crystal	space group	theory	formation energy per atom [eV/atom]
tetragonal BiSnNa2	P4/mmm, No. 123	r2SCAN+rVV10	-0.29
wurtzite-stannite CdCu2SiS4	-	r2SCAN+rVV10	-0.64